DFT results

Formula & Symmetry & Case & Functional & Remark & Enthalpy of formation [eV atom⁻¹] & observed \\
\hline
V2MoS6 & No. 12 & free-standing 2D crystal, 1 monolayer & rVV10 & - & -0.82 & - \\
H4MnO2Cl2 & C2/m & - & rev-vdW-DF2 & not the ground state & -1.10 & formation enthalpy -261 kcal/mol (298 K) \\
Sc4PtCu2Al & R-3m & - & PBEsol & - & -0.59 & - \\
Cr12IrRh3 & No. 202 & - & SevenNet-l3i5 (machine-learned potential) & - & -0.04 & - \\
Ca2AgAu3Si2S8 & No. 3 & - & PET-OMAD-S (machine-learned potential) & - & -0.78 & - \\
SnGe2C2Si7 & Cm & - & WC & doubtful: it includes the strain energy of another functional's geometry & 0.26 & - \\
ordered AgInSe0.5Te1.5 & No. 5 & - & MS0 & - & -0.33 & - \\
chalcopyrite CdSnSb2 & - & - & PBEsol & - & 0.01 & - \\
TaRhNiCu & No. 119 & - & LDA & doubtful: it includes the strain energy of another functional's geometry & -0.35 & - \\
Cs2RuF2Br4 & No. 139 & - & SevenNet-0 (machine-learned potential) & doubtful: it relaxed to a cell whose proportions differ from the given one's by over 8% & -1.50 & - \\
Pd2Ni3GeSi3 & Amm2 & - & WC & - & -0.43 & - \\
ordered Cd0.2Hg0.8S & No. 8 & - & PET-MAD-S 1.6 (machine-learned potential) & - & -0.35 & - \\
RuCo2Ag & No. 156 & - & LDA & doubtful: it includes the strain energy of another functional's geometry & 0.35 & - \\
LaYNi2Ge4 & No. 38 & - & PBEsol & - & -0.80 & - \\
RbFeO6I & P312 & - & r2SCAN+rVV10 & doubtful: it includes the strain energy of another functional's geometry & -1.12 & - \\
CdHgZn3Te5 & Cm & - & HSE06 & - & -0.54 & - \\
BaSr2Au3In9 & No. 42 & - & PET-OMAD-S (machine-learned potential) & - & -0.48 & - \\
TaRuCu4 & No. 216 & - & PBEsol & - & -0.02 & - \\
InGaAl4SbAs5 & No. 8 & - & PBEsol+D3 & doubtful: it includes the strain energy of another functional's geometry & -0.31 & - \\
Zr6N6TeS2 & No. 162 & - & mBEEF & doubtful: it includes the strain energy of another functional's geometry & -1.76 & - \\
Ba2Bi2NiTe2O12 & No. 148 & - & PBEsol & - & -1.62 & - \\
Y3AsS2 & P-3m1 & - & r2SCAN+rVV10 & - & -2.22 & - \\
AlGa3S4Se2 & Cm & - & r2SCAN & - & -0.88 & - \\
ordered Sc2Te1.5Se1.5 & No. 5 & - & r2SCAN & - & -1.64 & - \\